DFT results

Calculations on a neutral copper interstitial defect in Cd2STe (No. 31) (supercell of 32 atoms) with hybrid DFT (HSE06) yield a calculated widest gap near the Fermi level of 1.062 eV and a calculated gap between filled and empty levels of 0.000 eV.
Calculations on the (100) surface of TlLi2AsS4 (No. 121) (film thickness 16.5 Å) with PET-MAD-S 1.6 (machine-learned potential) yield a surface energy of 0.26 J/m2.
Calculations on a substitutional gallium impurity at the silicon site (site 4 of 4) in SnSi2Ge3 (No. 6) (12.5% Ga-doped) with hybrid DFT (HSE06) yield a calculated widest gap near the Fermi level of 0.394 eV and a calculated gap between filled and empty levels of 0.000 eV.
Calculations on a neutral copper-on-indium antisite defect in gold copper indium antimonide Au7CuIn2Sb2 (No. 12) (24-atom supercell, elemental reference states) with hybrid DFT (HSE06) (remark: doubtful: it includes the strain energy of another functional's geometry) yield a formation energy of 1.23 eV.
Calculations on a substitutional lead impurity at the magnesium site in Mg-La-Pd-In compound MgLaPd4In2 (No. 166) (sublattice concentration 1/4) with DFT-PBEsol yield a substitution energy of 1.54 eV.
With HISS, we obtain for a thin film exposing the (101) face of Pd-Ag-Cu compound Pd2AgCu3 (~8 Å thick ({310} of the parent cubic lattice), outermost Cu replaced by Au) a work function of 4.63 eV.
With DFT (LDA), we obtain for a 2D sheet of RhSbSe4 (No. 12) (3-layer-thick film) an electron affinity of 5.03 eV.
Calculations on Fe substituting for Ir (next to 12 Ir) in Ir3Co (P-6m2) (1 in 27) with DFT (r2SCAN) yield a density of states within about 0.4 eV of the Fermi level of 0.953 states/eV per atom, a spin polarisation near the Fermi level of 2.86 %, a net spin moment of the cell of 25.14 μB and a largest spin moment on one atom of 3.234 μB.
With DFT-PBEsol, we obtain for PdFe5Pt (Cm) a formation energy of 0.00 eV/atom.
Calculations on the Ta-Pt-Al compound Ta2Pt9Al (No. 123) with DFT (r2SCAN) yield a lattice constant a of 3.947 Å and a lattice constant c of 11.85 Å.
Calculations on ReCs2FBr5 (No. 107) with optPBE-vdW (remark: not the ground state) yield a mean electron effective mass of 1.57 m_e.
Calculations on the Au-Cu compound Au5Cu3 (No. 123) with rev-vdW-DF2 yield a density of states within about 0.4 eV of the Fermi level of 0.305 states/eV per atom.